Simulation summary

HfCo$_{2}$Ge$_{2}$ [Fmmm] by N12 => volume 13.9 Å³ per atom
Sb$_{4}$SeTe$_{5}$ [Imm2], neutral vacancy on the Sb sublattice (V$_{Sb}$) (site 2 of 4), 30-atom cell by hybrid DFT (HSE06) (remark: doubtful: the cells may differ in a second way, such as a distortion that only some of them made, so their differences needn't come from the stated change) => density of states within about 0.4 eV of the Fermi level 0.408 states/eV per atom